Simulation summary

1. SiGeS2 (C2, No. 5): SCAN (remark: doubtful: it includes the strain energy of another functional's geometry) energy of mixing ΔE_mix (reference states: SiS and GeS, both in space group Imma) 15.56 meV per atom